First-principles data

Q: What does optB88-vdW//rev-vdW-DF2 give for the reaction Ru(cymene)(chd)* + O* → Ru(cymene)* + cyclo[CH(O)CH2CH2CHCHCH]* on Ru(0001) (chd: 1,3-cyclohexadiene, cymene: p-cymene) (remark: the same calculation in rev-vdW-DF2 missed its lab check; the path may rise further; the barrier may be too low, as DFT didn't follow the whole path; only an estimate, as no saddle converged)?
A: The activation energy relative to the separately adsorbed reactants is 2.61 eV.